First-principles data

| crystal | system | functional | remark | Zr 3d5/2 core-level binding energy (CLBE, from the surface's pre-adsorption vacuum level, aligned to one measured peak) [eV] |
|---|---|---|---|---|
| clean m-ZrO2(-111) | surface Zr atom (bonded to 5 O, and to C of the adsorbate; 1.0 Å below the adsorbate-free surface's top heavy atom) beside reacted CF2 (split into CF (on O and Zr) and F (on Zr)), coverage 0.75 per nm² | PBEsol ΔSCF on r2SCAN+rVV10 geometries | its lab check passed, but had no case like this; its calibration, in a metal, may not carry over; other products may be lower; less sure for a transition metal in a compound | 186.35 |